Calculated properties

formula  space group  case  functional  calculated band gap [eV]
F  Fmmm  at 1 GPa  RS-DDH  10.6
cubic NbRhGe  No. 216  -  DFT-PBEsol  0.6